Calculated properties

Formula, Symmetry, Theory, Remark, Energy of mixing from Li2O and Li2S in the Fm-3m structure [meV/atom]
Li4SO, P4/mmm, LDA, doubtful: the cell and its end members may not have kept one structure, 134.3